Computed values

ScPtGa (Pnma), (010) slab, d_slab = 6.5 Å by r²SCAN+SOC → DOS near EF (about ±0.2 eV) 0.580 states/eV per atom
YVN2 (P6_3/mmc) by MACE-MPA-0 (machine-learned potential) (remark: without LO-TO splitting) → maximum zone-center phonon frequency (no LO-TO splitting) 555 cm⁻¹
Sn3S2Se4 (C2/m) by HSE06@PBE → calculated direct band gap 1.532 eV
ordered In0.375Al0.625N (Cm), neutral missing nitrogen atom (v_N) (site 5 of 8), 48-atom host supercell, chemical potentials taken from the elemental phases by r²SCAN+D3(BJ) → E_form 2.59 eV
AgSnBi (F-43m) by PET-OMAD-S (machine-learned potential) → heat of formation 0.04 eV atom⁻¹
MgZn3S2Se2 (P3m1), silver dopant on a zinc site (Ag_Zn) (site 4 of 6), 1 of 18 replaced by hybrid DFT (HSE06) (remark: doubtful: it includes the strain energy of another functional's geometry) → substitution energy 2.56 eV
Mo4Ni3 (Cmmm), Mn substituting for Mo (15-fold site), 1 in 16 by HISS → spin polarization near EF 25.44 %, cell spin magnetic moment 13.91 μB, maximum local spin moment 4.234 μB
Fe5Pt4Ni (Pmmm) by GAM → total magnetic moment per atom 1.75 μ_B/atom
SrCa5Zn6 (Cmmm), (010) slab, d_slab = 7.8 Å by BEEF-vdW → work function 3.31 eV
Mg12RhIn3 (P4/mmm), lead dopant on an indium site (Pb_In) (site 2 of 2), 1 of 6 replaced by DFT (LDA) (remark: doubtful: it includes the strain energy of another functional's geometry) → substitution energy 0.00 eV
Cu3SbTe4 (Fmm2) by DFT (r2SCAN) → mean atomic volume 27.9 A^3/atom
Cu2AlBS4 (I-4) by MS1 → calculated electronic band gap 2.21 eV
NaCu2H2Se2O10 (C2/m) by revPBE0 → maximum local spin moment 0.498 μB
Ba3SiS3O2 (Cmm2) by DFT-PBEsol (remark: doubtful: the cell and its end members may not have kept one structure) → excess enthalpy over a mechanical mixture of P-43m Ba3SiO5 and P-43m Ba3SiS5 -18.50 meV atom⁻¹
SrInAlS4 (P4/nbm) by hybrid DFT (HSE06) → C44 15.12 GPa, isotropic Poisson ratio (VRH) 0.263, longitudinal sound velocity vl (polycrystalline) 4.279 km s⁻¹, transverse sound velocity vt of the polycrystalline aggregate 2.426 km s⁻¹, ΘD (elastic) 272.5 K
Cs5CuSb2 (R-3m) by DFT (r2SCAN) → CBM effective mass 0.23 m0
YFeB (P4/nmm), (100) slab, d_slab = 7.0 Å by DFT-PBEsol → nearest-neighbor distance averaged over all atoms 2.208 angstrom, distance between the top and bottom atomic planes of the slab 5.249 angstrom, shortest interatomic distance 1.918 angstrom
SrIr2Ge2 (I4/mmm) by DFT-PBEsol → DOS near EF (about ±0.2 eV) 0.277 states/eV per atom
Mn3Ga, (10-10) film, about 9 Å thick, with Zn for the outermost Ga by DFT-PBEsol (remark: doubtful) → total magnetic moment per atom 0.41 μ_B/atom
Mg2Cd6S3Se5 (Cm), antimony dopant on a magnesium site (Sb_Mg) (site 1 of 2), 1 of 4 replaced by r²SCAN+D3(BJ)-ATM → cell spin magnetic moment 0.904 μB, maximum local spin moment 0.321 μB
Co3PdNi6 (P21/m), (010) surface, 3.5 Å film by DFT-PBEsol → surface energy 2.55 J m⁻²
HfNb2AlC2 (P63/mmc) by hybrid DFT (HSE06) → DOS near EF (about ±0.4 eV) 0.241 states/eV per atom, polycrystalline shear modulus in the Voigt-Reuss-Hill approximation 147.8 GPa, aggregate Young's modulus Y (VRH) 358.1 GPa, C11 406.8 GPa, C12 103.1 GPa, C13 123.1 GPa
L21 NbRu2Al, bismuth dopant on an aluminum site, 1-in-8 replacement by SCAN (remark: doubtful: it includes the strain energy of another functional's geometry) → substitution energy 4.72 eV
AgAuAl2O4 (P-6m2), neutral Au vacancy, 32-atom cell, from the pure elements by PBEsol+D3(BJ) (remark: doubtful: it includes the strain energy of another functional's geometry) → E_form 0.65 eV